Computed values

According to DFT-r2SCAN, Ti4CuAu3 [Pmmn, orthorhombic] has a formation energy per atom of -0.39 eV/atom.
According to DFT-r2SCAN, HoTaO4 [C2/c] has a formation energy per atom of -3.59 eV/atom.
At the DFT-r2SCAN level, TaNb2Re3 [Pm] shows a formation energy per atom of -0.22 eV/atom.
According to DFT-r2SCAN, Zr5Pd5Cu2Au8 [P2/c] has a formation energy per atom of -0.61 eV/atom.
At the DFT-r2SCAN level, LiVMoO6 [Cm, monoclinic] shows a formation energy per atom of -2.32 eV/atom.
According to DFT-r2SCAN, MgB2C2 [R-3c, rhombohedral] has a formation energy per atom of -0.18 eV/atom.
At the DFT-PBEsol level, Pd4In3Ge [R3, rhombohedral] shows a formation energy per atom of -0.52 eV/atom.
According to r2SCAN+rVV10, AgCdInSe3 [Cm, monoclinic] has a formation energy per atom of -0.56 eV/atom.
At the DFT-r2SCAN level, IrPt [C2/m, monoclinic] shows a formation energy per atom of 0.02 eV/atom.
At the DFT-r2SCAN level, Li3AlGeSe5 [Pna21] shows a formation energy per atom of -1.05 eV/atom.
According to r2SCAN+rVV10, Co3SbAs2 [Pnma, orthorhombic] has a formation energy per atom of -0.12 eV/atom.
At the DFT-r2SCAN level, Y9C3O2NF6 [P1] shows a formation energy per atom of -2.71 eV/atom.